Calculated properties

Zn5Pt2Ba5 in C2/m by r2SCAN -> real relative permittivity (n² − k²) at 633 nm -6.8, ε_2 at 633 nm 11
K3NaVBr6 in R-3m by r²SCAN+U+rVV10 -> average volume per atom 32.7 Å^3/atom